DFT results

Calculations on CdSc8S4 (I4/m) with r²SCAN yield a volume of 21 Å³ per atom.

Calculations on W3TeO12 (P1) with r²SCAN+U yield a volume of 13 Å³ per atom.

With r²SCAN, we obtain for hexagonal LaNi₂Rh₃ (#191) a volume of 16 Å³ per atom.

Calculations on HgCd2Te3 (Cmc21) with r²SCAN yield a volume of 35 Å³ per atom.

With r²SCAN, we obtain for Co7Ni6 (R-3m) a volume of 11 Å³ per atom.

Calculations on Be2Sn2SbP3 (C2) with r²SCANh yield a volume of 22 Å³ per atom.

With r²SCAN+U, we obtain for MnGaSnO5 (Pnnm) a volume of 14 Å³ per atom.

With r²SCAN, we obtain for tetragonal ErFe₈Al₄ (#139) a volume of 14 Å³ per atom.

With r²SCAN, we obtain for rhombohedral PrAgAl₂ (#166) a volume of 21 Å³ per atom.

Calculations on MnFeGa (P63/mmc) with r²SCAN yield a volume of 13 Å³ per atom.

Calculations on orthorhombic YMg₄Pd (#63) with r²SCAN yield a volume of 23 Å³ per atom.

With r²SCAN, we obtain for orthorhombic CuInTeS (#24) a volume of 26 Å³ per atom.

With r²SCAN, we obtain for monoclinic Mg₇Zn₂ (#12) (spin-unpolarized) a volume of 20 Å³ per atom.

Calculations on monoclinic Fe₈Si (#12) with r²SCAN yield a volume of 12 Å³ per atom.

With r²SCAN, we obtain for orthorhombic LaIrIn₂ (#63) a volume of 23 Å³ per atom.

Calculations on pseudowollastonite-type BaGeO3 (C2/c) with r²SCANh yield a volume of 18 Å³ per atom.

With r²SCAN, we obtain for Pd6AgHg5 (P2/m) a volume of 17 Å³ per atom.

Calculations on orthorhombic Sr₂Ga₃ (#63) with r²SCAN yield a volume of 28 Å³ per atom.

With r²SCAN, we obtain for orthorhombic Sr₃ReN₄ (#42) a volume of 17 Å³ per atom.

Calculations on orthorhombic Ac₄AsTe₃ (#65) with r²SCAN+rVV10 yield a volume of 36 Å³ per atom.

With r²SCAN+rVV10, we obtain for trigonal CdGe₂I₆ (#162) a volume of 36 Å³ per atom.

Calculations on Ag3ScCl6 (R-3) with HSE yield a volume of 24 Å³ per atom.

Calculations on monoclinic Nb₃NiSi₃ (#12) with r²SCAN yield a volume of 15 Å³ per atom.

With r²SCAN, we obtain for CaBr4 (P-1) a volume of 32 Å³ per atom.